Task: estimate the r2SCAN+rVV10 result for a single copper adatom on one pseudomorphic layer of Cu on W(110) (remark: the added element's arrangement is assumed).
Answer: shortest interatomic distance to Cu at the top of the lowest hopping barrier 2.28 Å, adatom z coordinate at the saddle point of the easiest hop, with the clean surface's topmost atom at z = 0 1.51 Å, net Bader charge at the saddle point of the lowest-energy hopping path -0.08 e and absolute Hirshfeld spin moment of the adatom at the saddle point of the easiest hop 0.00 μ_B

Q: What does r2SCAN+rVV10 give for one adsorbed Ru atom on a (111)-oriented Cu substrate compressed by 3% along both in-plane directions?
A: The nearest-neighbor Cu distance at the lowest-energy site is 2.39 Å, the Δz from the clean surface's topmost atom, at the most stable binding site is 1.88 Å, the net Bader charge at the lowest-energy adsorption site is 0.11 e and the size of the adatom's Hirshfeld spin moment at its lowest-energy binding site is 2.51 μ_B.

Task: estimate the r2SCAN+rVV10 result for a single Ru adatom on two layers of pseudomorphic Cu on Ru(0001) (remark: the added element's arrangement is assumed).
Answer: shortest interatomic distance to Cu at the top of the lowest hopping barrier 2.40 Å, adatom z coordinate at the saddle point of the easiest hop, with the clean surface's topmost atom at z = 0 1.60 Å, net Bader charge at the saddle point of the lowest-energy hopping path 0.03 e and absolute Hirshfeld spin moment of the adatom at the saddle point of the easiest hop 2.47 μ_B

Q: What does RPBE give for a single Cu adatom on two layers of pseudomorphic Cu on Co(0001) (remark: the added element's arrangement is assumed)?
A: The nearest-neighbor Cu distance at the lowest-energy site is 2.43 Å, the Δz from the clean surface's topmost atom, at the most stable binding site is 1.92 Å, the net Bader charge at the lowest-energy adsorption site is 0.05 e, the size of the adatom's Hirshfeld spin moment at its lowest-energy binding site is 0.02 μ_B and the energy in the hcp hollow less that in the fcc hollow is 0.004 eV.